Calculated properties

Zr3Co2RhCu3Si6 [F222] | BEEF-vdW (remark: doubtful: it includes the strain energy of another functional's geometry) | ΔE_mix vs. I-4m2 ZrRhCuSi2 and I-4m2 ZrCoCuSi2 2.632 meV atom⁻¹